Ir₅Ta (Cmmm) by HSE06 (remark: without LO-TO splitting) → maximum zone-center phonon frequency (no LO-TO splitting) 219 cm⁻¹